Computed values

Task: estimate the HSE result for Al2Ga3P5 (space group C2).
Answer: volume 20.5 Å³ per atom

Q: What does r²SCAN give for Ni4PdPt2 (space group R3m)?
A: The volume is 13.0 Å³ per atom.

Q: What does r²SCAN+rVV10 give for NiRu4Hf5 (space group P4/mmm)?
A: The volume is 16.5 Å³ per atom.

Q: What does HSE give for Hg2Cd3S3Se2 (space group C2)?
A: The volume is 27.0 Å³ per atom.

Task: estimate the r²SCAN result for Li3Bi (lithium bismuthide) (space group Cmcm).
Answer: volume 20.9 Å³ per atom

Q: What does r²SCAN give for Na2AgAsS4 (space group Pmn21)?
A: The volume is 24.8 Å³ per atom.

Task: estimate the SevenNet-0 (machine-learned potential) result for SnMgLi2Se2S2 (space group Pc).
Answer: volume 24.6 Å³ per atom

Task: estimate the PBEsol+D3(BJ) result for SnSrF6 (space group Fm-3m).
Answer: volume 21.0 Å³ per atom

Q: What does r²SCAN give for Pd10SeS (space group P-1)?
A: The volume is 15.1 Å³ per atom.

Q: What does r²SCAN give for PtNi4CuAl4 (space group Amm2)?
A: The volume is 12.1 Å³ per atom.

Task: estimate the PET-OMAD-S (machine-learned potential) result for Pt3La3P2 (space group Cmcm).
Answer: volume 21.9 Å³ per atom

Task: estimate the r²SCAN result for CrCuSrAs2 (space group I-4m2).
Answer: volume 20.5 Å³ per atom